DFT results

Within r2SCAN+rVV10, Cd2Ge2AsP3 [C2] is found to have a calculated minimum vertical gap between the valence and conduction bands of 1.00 eV.